Simulation summary

GeH$_2$(GeH$_3$)-GeH$_3$ + HF reaction in water (Ge-Ge cleavage, Ge cluster model), 1 additional explicit water molecule(s), etchant 1 mol/L, direct mechanism without adduct by r2SCAN-D4/SMD//B3LYP-D4 (remark: this method missed its lab check; the change with temperature is unreliable; ωB97M-V's barriers for Ge and SiGe are far above those from measured etch rates) => log10 of the Eyring rate per bond in s⁻¹ (80 °C, 1 mol/L of etchant) -16.2
HF$_2$⁻-induced Si-H bond rupture in the SiH(CH$_3$)$_2$-H cluster of hydrogen-rich SiC or SiCO in water, adduct-free direct pathway, 1 M etchant, 3 added explicit waters by r2SCAN-D4/SMD//B3LYP-D4 (remark: this method missed its lab check; the change with temperature is unreliable) => log10 of the Eyring rate per bond in s⁻¹ (80 °C, 1 mol/L of etchant) 0.6
the aqueous cleavage of the Si-O bond of Si(OSiH3)3-OH (a cluster model of SiO2) by water (helped by HF), 3 further explicit waters, etchant at 1 mol/L, associative path by PBE0-D3(BJ)/SMD//B3LYP-D4 (remark: this method missed its lab check; the change with temperature is unreliable) => log10 of the Eyring rate per bond in s⁻¹ (80 °C, 1 mol/L of etchant) -1.2
Si-O bond-breaking step in the wet etch of Si(OSiH$_3$)(CH$_3$)$_2$-OSiH$_3$ (low-k organosilicate glass cluster model) by aqueous F⁻ with NH$_4$⁺, associative mechanism, 3 additional explicit waters, preformed etchant complex at 1 mol/L by PBE0-D3(BJ)/SMD//B3LYP-D4 (remark: this method missed its lab check; the change with temperature is unreliable) => log10 of the Eyring rate per bond in s⁻¹ (80 °C, 1 mol/L of preassociated etchant) -0.7
cleavage of the Si–O bond by HF in water for the SiF$_3$-OSi(OH)$_3$ cluster model of SiO$_2$, without additional explicit water molecules, etchant 1 mol L⁻¹, associative route by ωB97M-V/C-PCM//B3LYP-D4 (remark: this method missed its lab check; the change with temperature is unreliable) => log10 of the Eyring rate per bond in s⁻¹ (80 °C, 1 mol/L of etchant) -3.6
Si-N bond breaking by 2 HF (aqueous, Si3N4 cluster model Si(NH$_2$)F$_2$-NHSiH$_3$), associative mechanism, 3 additional explicit waters, preformed etchant complex at 1 mol/L by DLPNO-CCSD(T)/CBS//B3LYP-D4 plus ωB97M-V/SMD solvation (remark: this method missed its lab check; the change with temperature is unreliable; probably overstates the barrier, as another protonated group would leave first; rough, as its top isn't a saddle; ωB97M-V's Si-N barriers are far below those from measured etch rates) => log10 of the Eyring rate per bond in s⁻¹ (80 °C, 1 mol/L of preassociated etchant) 5.6
the aqueous cleavage of the Ta-N bond of TaO(OH)2-NHTaO(OH)2 (a cluster model of the oxidised surface of a nitride of Ta) by F⁻, 3 further explicit waters, etchant at 1 mol/L, a path on which the metal first binds the new group by r2SCAN-D4/SMD//B3LYP-D4 (remark: this method missed its lab check; the change with temperature is unreliable; the metal has fewer neighbors than in many solids, so may react far more easily than its film; the metal may hold too few waters; ωB97M-V's barriers on metals are below measured ones; forms with a further bridge, which can be much lower, were left out) => log10 of the Eyring rate per bond in s⁻¹ (80 °C, 1 mol/L of etchant) 7.6
H$_3$O⁺-mediated In–O bond hydrolysis in In(OH)$_2$(H$_2$O)–OIn(OH)$_2$(H$_2$O) (In$_2$O$_3$ cluster model) in aqueous solution, with 3 extra water molecules treated explicitly, 1 mol L⁻¹ etchant, via hydrolysis by ωB97M-V/C-PCM//B3LYP-D4 (remark: this method missed its lab check; the change with temperature is unreliable; the metal has fewer neighbors than in many solids, so may react far more easily than its film; the metal may hold too few waters; ωB97M-V's barriers on metals are below measured ones; forms with a further bridge, which can be much lower, were left out) => log10 of the Eyring rate per bond in s⁻¹ (80 °C, 1 mol/L of etchant) 6.9, log10 of the Eyring rate per bond in s⁻¹ (160 °C, 1 mol/L of etchant) 8.2